compound; symmetry; system; functional; me* [m0]
Ag3C6CdKN6; P312; +1% biaxial strain parallel to (0001); MS1; 0.62
CaZrSeO6; P312; -0.8% biaxial strain in the (11-20) plane; hybrid DFT (HSE06); 0.56
Ge2H6O2Se; Cmcm; -; PBEsol+D3(BJ); 0.93
MgSnPSb; I212121; on the lattice of MgSnPAs; DFT (LDA); 0.14